DSH predicts that tetragonal ordered Cd₀.₇₅Zn₀.₂₅Te [I4̄2m] has a calculated bandgap of 1.93 eV. hybrid DFT (HSE06) predicts that the (110) surface plane of tetragonal GaZnPdRh [P4mm] (film thickness 10.7 Å) has a calculated bandgap of 0.00 eV.